{"formula": "β-Si3N4(0001) (NH2: 6.0 nm⁻², NH: 6.0 nm⁻²)", "case": "band of the antisymmetric N-H stretch of weakly hydrogen-bonded NH2 bonded to Hf and Si (the lower in wavenumber of 2 such; one mode per cell) at the reacting site after the step N-H* + N-HfCl3* → (N)2HfCl2* + HCl (earlier: HfCl4 binds at N-H and loses Cl as HCl), cell area 1.5 nm²", "xc": "GGA-PBEsol", "remark": "another conformer than in r2SCAN+rVV10; the product may have lower forms", "mean internuclear distance r of the bonds taking part in the stretch [Å]": 1.034}
{"formula": "p(2×2)-O on Ru(0001) at a quarter monolayer in hcp hollows", "case": "band of the C-C stretch of CH3 bonded to C (mixed with the skeletal bend at C bonded to three C and Pt; skeletal bend at Pt bonded to seven C and two Ru; one mode per cell) at the reacting site after the step Pt(MeCp)Me3 → Pt(MeCp)Me2* + Me*, cell area 1.0 nm²", "xc": "r2SCAN+rVV10", "remark": "the product may have lower forms", "mean internuclear distance r of the bonds taking part in the stretch [Å]": 1.487, "bond-projected interatomic force constant in Cartesian coordinates [eV/Å²]": 22.4, "contribution of the assigned motion to the band [%]": 38}
{"formula": "SiO2 (amorphous, surface OH: 4.1 nm⁻²)", "case": "band of the Si-O stretch of OH bonded to Si (mixed with the motion of the slab's own bonds; the lower in wavenumber of 2 such; 2 modes per cell) at the reacting site after the step O-H* + O-HfBr3* → (O)2HfBr2* + HBr (earlier: HfBr4 binds at O-H and loses Br as HBr), cell area 1.5 nm²", "xc": "rev-vdW-DF2", "remark": "one small patch, and a learned potential made the glass; the product may have lower forms", "mean internuclear distance r of the bonds taking part in the stretch [Å]": 1.631}
{"formula": "clean (111) surface of aluminum", "case": "band of the C-H stretch of CH3 bonded to N (the lower in wavenumber of 2 such; one mode per cell) at the reacting site after the step SiMe3(NMe2) → SiMe3* + NMe2*, cell area 1.1 nm²", "xc": "rev-vdW-DF2", "remark": "the product may have lower forms", "mean internuclear distance r of the bonds taking part in the stretch [Å]": 1.113}
{"formula": "Si(100)-(2×1), with one H on each dimer atom", "case": "band of the C-C stretch of CH2 bonded to C and Si (mixed with the rock of CH3 bonded to C; C-C stretch of CH3 bonded to C; one mode per cell) at the reacting site after the step Si-H* + Si(nPr)(OMe)3 → Si-Si(nPr)(OMe)2* + MeOH, 1.2 nm² cell", "xc": "rev-vdW-DF2", "remark": "the product may have lower forms", "mean internuclear distance r of the bonds taking part in the stretch [Å]": 1.533}
{"formula": "amorphous InGaZnO4 with 6.9 OH per nm²", "case": "band of the O-H stretch of hydrogen-bonded OH bonded to Ga (one mode per cell) at the reacting site after the step O-H* + O-AlMe2* → (O)2AlMe* + CH4 (earlier: AlMe3 monomer binds at O-H and loses Me as CH4), 1.2 nm² cell", "xc": "r2SCAN+rVV10", "remark": "one small patch, and a learned potential made the glass; the product may have lower forms", "mean internuclear distance r of the bonds taking part in the stretch [Å]": 0.969, "H···O hydrogen bond distance [Å]": 2.18}
{"formula": "hydroxylated (-111)-oriented monoclinic HfO2 surface with 2.3 × 10¹⁴ terminal and 2.3 × 10¹⁴ bridging OH per cm²", "case": "band of the C-C stretch of CH3 bonded to C (2 modes per cell) at the reacting site after the step O-H* + AlEt3 → O-AlEt2* + C2H6, cell area 1.3 nm²", "xc": "r2SCAN+rVV10", "remark": "the product may have lower forms", "mean internuclear distance r of the bonds taking part in the stretch [Å]": 1.535, "bond-projected interatomic force constant in Cartesian coordinates [eV/Å²]": 17.2}
{"formula": "clean (111) surface of copper", "case": "band of the Ru-O stretch of O bonded to Ru (one mode per cell) at the reacting site after the step RuO4 → RuO3* + O*, cell area 0.9 nm²", "xc": "rev-vdW-DF2", "remark": "the product may have lower forms", "mean internuclear distance r of the bonds taking part in the stretch [Å]": 1.675}
{"formula": "bare Mo(110)", "case": "band of the symmetric Mo-C stretch of CH2 bonded to C and three Mo (mixed with the skeletal bend at CH2 bonded to C and three Mo; skeletal bend at Mo bonded to C and 10 Mo; one mode per cell) at the reacting site after the step ZnEt2 → ZnEt* + Et*, 1.1 nm² cell", "xc": "r2SCAN+rVV10", "remark": "the product may have lower forms", "mean internuclear distance r of the bonds taking part in the stretch [Å]": 2.287, "bond-projected interatomic force constant in Cartesian coordinates [eV/Å²]": 4.8, "contribution of the assigned motion to the band [%]": 62}
{"formula": "bare Ir(111)", "case": "band of the C-H stretch of CH bonded to two C and Pt (2 modes per cell) at the reacting site after the step Pt(MeCp)Me3 → C9H15Pt* + H* (Pt(MeCp)Me3 dissociates at a C-H bond of the ring's methyl), 1.0 nm² cell", "xc": "rev-vdW-DF2", "remark": "the product may have lower forms", "mean internuclear distance r of the bonds taking part in the stretch [Å]": 1.090}
{"formula": "hydroxylated α-Al2O3(0001), with 15.3 bridging OH per nm²", "case": "band of the antisymmetric C-H stretch of CH3 bonded to C (4 modes per cell) at the reacting site after the step Ru(dmbd)(CO)3 → Ru(dmbd)(CO)2* + CO (dmbd = 2,3-dimethylbutadiene), 1.4 nm² cell", "xc": "rev-vdW-DF2", "remark": "the product may have lower forms", "mean internuclear distance r of the bonds taking part in the stretch [Å]": 1.100}
{"formula": "bare Co(0001)", "case": "band of the symmetric Co-Cl stretch of Cl bonded to three Co (mixed with the motion of the slab's own bonds; one mode per cell) at the reacting site after the step MoOCl4 → MoOCl3* + Cl*, 0.8 nm² cell", "xc": "r2SCAN+rVV10", "remark": "the product may have lower forms", "mean internuclear distance r of the bonds taking part in the stretch [Å]": 2.322, "bond-projected interatomic force constant in Cartesian coordinates [eV/Å²]": 3.8, "contribution of the assigned motion to the band [%]": 64}